First-principles data

compound  space group  theory  shear modulus (Hill average) [GPa]  Young's modulus (Hill average) [GPa]  elastic constant C11 [GPa]  elastic constant C12 [GPa]  elastic constant C13 [GPa]  elastic constant C33 [GPa]
rhombohedral SnAg$_{2}$GeBr$_{6}$  No. 146  PET-MAD-S 1.6+D3(BJ) (machine-learned potential)  2.87  8.09  19.75  15.11  12.06  17.47